Simulation summary

B2GP-PLYP-D3(BJ)//ωB97X-D3(BJ) predicts that the reaction SnCl3(OAc)(g) + e⁻ → SnCl2(OAc)⁺(g) + Cl⁻(g) + e⁻ (remark: not checked against measurements) has a thermochemical onset at 0 K of 7.59 eV.
B2GP-PLYP-D3(BJ)//ωB97X-D3(BJ) gives the loss of Br⁻ from GeH2Br on gas-phase electron attachment to leave neutral GeH2 (remark: not checked against measurements) a thermochemical onset at 0 K of -0.75 eV.
r2SCAN-D4//ωB97X-D3(BJ) gives the gas-phase dissociative electron attachment e⁻ + MoO2Cl(OtBu) → MoOCl(OtBu)⁻ + O (remark: not checked against measurements) a thermochemical onset at 0 K of 5.33 eV.
PBE0-D3(BJ)//ωB97X-D3(BJ) gives the gas-phase ion-pair formation e⁻ + CoMe(CO)2 → Co(CO)2⁺ + CH3⁻ + e⁻ (remark: not checked against measurements) a thermochemical onset at 0 K of 8.85 eV.
B2GP-PLYP-D3(BJ)//ωB97X-D3(BJ) gives the gas-phase dissociative ionization e⁻ + GeCl2(NEtMe) → GeCl(NEtMe) + Cl⁺ + 2 e⁻ (remark: not checked against measurements) a thermochemical onset at 0 K of 14.83 eV.
B2GP-PLYP-D3(BJ)//ωB97X-D3(BJ) gives the gas-phase dissociative electron attachment e⁻ + TaMe5 → TaMe4⁻ + CH3 (remark: not checked against measurements) a thermochemical onset at 0 K of 2.30 eV.
ωB97M-V//ωB97X-D3(BJ) gives the gas-phase ion-pair formation e⁻ + NiPr2 → NiPr⁺ (rearranged) + iPr⁻ + e⁻ (parent molecule: diisopropylaminyl radical) (remark: not checked against measurements) a thermochemical onset at 0 K of 9.75 eV.
CCSD(T)//ωB97X-D3(BJ) predicts that the gas-phase DEA channel Zr(NH2)4 + e⁻ → Zr(NH2)3⁻ + NH2 (remark: not checked against measurements) has a thermochemical onset at 0 K of 3.95 eV.
r2SCAN-D4//ωB97X-D3(BJ) gives the gas-phase ion-pair formation e⁻ + InH2Et → InH2⁻ + C2H5⁺ + e⁻ (remark: not checked against measurements) a thermochemical onset at 0 K of 9.18 eV.
PBE0-D3(BJ)//ωB97X-D3(BJ) predicts that the gas-phase electron-impact dissociative ionization Fe(C6H6) + e⁻ → C6H6⁺ + Fe + 2e⁻ (remark: not checked against measurements) has a thermochemical onset at 0 K of 9.53 eV.
B2GP-PLYP-D3(BJ)//ωB97X-D3(BJ) gives the gas-phase dissociative ionization e⁻ + TaCl4(OiPr) → TaCl4⁺ + OiPr + 2 e⁻ (remark: not checked against measurements) a thermochemical onset at 0 K of 11.47 eV.
B2GP-PLYP-D3(BJ)//ωB97X-D3(BJ) predicts that the gas-phase EI fragmentation pathway TaFCl4 + e⁻ → TaFCl3 + Cl⁺ + 2e⁻ (remark: not checked against measurements) has a thermochemical onset at 0 K of 16.81 eV.
PBE0-D3(BJ)//ωB97X-D3(BJ) predicts that the loss of I⁻ from WOI on gas-phase electron attachment to leave neutral WO (remark: not checked against measurements; a ground state's spin is unsure) has a thermochemical onset at 0 K of 0.39 eV.
PBE0-D3(BJ)//ωB97X-D3(BJ) gives the gas-phase dissociative ionization e⁻ + GeFI → GeF⁺ + I + 2 e⁻ (remark: not checked against measurements) a thermochemical onset at 0 K of 10.50 eV.
r2SCAN-D4//ωB97X-D3(BJ) gives the gas-phase electron-impact dissociative ionization e + IrO3 → IrO2⁺ + O + 2e (remark: not checked against measurements; the double hybrid and the other functionals disagree) a thermochemical onset at 0 K of 15.45 eV.
r2SCAN-D4//ωB97X-D3(BJ) gives the gas-phase EI fragmentation pathway HfH3Cl + e⁻ → HfH3 + Cl⁺ + 2e⁻ (remark: not checked against measurements) a thermochemical onset at 0 K of 18.63 eV.
PBE0-D3(BJ)//ωB97X-D3(BJ) gives the gas-phase ion-pair formation e⁻ + SnCl2(OMe) → SnCl(OMe)⁺ + Cl⁻ + e⁻ (remark: not checked against measurements) a thermochemical onset at 0 K of 7.53 eV.
ωB97M-V//ωB97X-D3(BJ) gives the loss of H⁻ from SiHF2I on gas-phase electron attachment to leave neutral SiF2I (remark: not checked against measurements) a thermochemical onset at 0 K of 3.21 eV.
ωB97M-V//ωB97X-D3(BJ) gives the gas-phase dissociative ionization e⁻ + InMe2(iBu) → InMe2⁺ + iBu + 2 e⁻ (remark: not checked against measurements) a thermochemical onset at 0 K of 8.43 eV.
r2SCAN-D4//ωB97X-D3(BJ) predicts that the gas-phase dissociative electron attachment e⁻ + V(NEtMe)4 → V(NEtMe)3⁻ + NEtMe (remark: not checked against measurements) has a thermochemical onset at 0 K of 2.47 eV.
B2GP-PLYP-D3(BJ)//ωB97X-D3(BJ) gives the gas-phase dissociative ionization e⁻ + TaCl4(StBu) → TaCl4⁺ + StBu + 2 e⁻ (remark: not checked against measurements) a thermochemical onset at 0 K of 9.99 eV.
r2SCAN-D4//ωB97X-D3(BJ) predicts that the gas-phase dissociative ionization e⁻ + ZrCp(OH)2 → ZrCp(OH) + OH⁺ + 2 e⁻ (remark: not checked against measurements) has a thermochemical onset at 0 K of 18.32 eV.
ωB97M-V//ωB97X-D3(BJ) predicts that the gas-phase dissociative ionization e⁻ + IrOCl3 → IrCl3 + O⁺ + 2 e⁻ (remark: not checked against measurements) has a thermochemical onset at 0 K of 17.44 eV.
CCSD(T)//ωB97X-D3(BJ) predicts that the gas-phase ion-pair formation e⁻ + i-C4H10 → iPr⁺ + CH3⁻ + e⁻ (parent molecule: isobutane) (remark: not checked against measurements) has a thermochemical onset at 0 K of 11.07 eV.
B2GP-PLYP-D3(BJ)//ωB97X-D3(BJ) predicts that the gas-phase DEA channel TiO(OH)2 + e⁻ → TiO(OH)⁻ + OH (remark: not checked against measurements; a ground state's spin is unsure) has a thermochemical onset at 0 K of 4.34 eV.
CCSD(T)//ωB97X-D3(BJ) gives the gas-phase ion-pair formation e⁻ + AsOI2 → AsI2⁺ + O⁻ + e⁻ (remark: not checked against measurements) a thermochemical onset at 0 K of 10.08 eV.
B2GP-PLYP-D3(BJ)//ωB97X-D3(BJ) gives the gas-phase EI fragmentation pathway CHFClBr + e⁻ → CHFBr + Cl⁺ + 2e⁻ (remark: this method's mean absolute error is over its lab check's limit) a thermochemical onset at 0 K of 16.22 eV.
ωB97M-V//ωB97X-D3(BJ) gives the gas-phase dissociative ionization e⁻ + RhBr2 → RhBr + Br⁺ + 2 e⁻ (remark: not checked against measurements) a thermochemical onset at 0 K of 14.09 eV.
r2SCAN-D4//ωB97X-D3(BJ) predicts that the gas-phase dissociative electron attachment e⁻ + Si(CH2Ph)Cl3 → SiCl3 + CH2Ph⁻ (remark: not checked against measurements) has a thermochemical onset at 0 K of 2.30 eV.
CCSD(T)//ωB97X-D3(BJ) predicts that the gas-phase EI fragmentation pathway SiCl(NH2)3 + e⁻ → Si(NH2)3 + Cl⁺ + 2e⁻ (remark: not checked against measurements) has a thermochemical onset at 0 K of 18.03 eV.
r2SCAN-D4//ωB97X-D3(BJ) predicts that the gas-phase electron-impact dissociative ionization e + Si(NCO)4 → Si(NCO)3⁺ + NCO + 2e (remark: not checked against measurements) has a thermochemical onset at 0 K of 12.47 eV.
r2SCAN-D4//ωB97X-D3(BJ) gives the gas-phase ion-pair formation e⁻ + Pd(PMe3) → Pd⁻ + PMe3⁺ + e⁻ (remark: not checked against measurements) a thermochemical onset at 0 K of 9.21 eV.